DFT results

With HSE06, we obtain for a (1 0 1)-oriented surface of tetragonal Sc$_3$Mo$_4$ (I4/mmm, no. 139) (9.4 Å film) a calculated bandgap of 0.00 eV.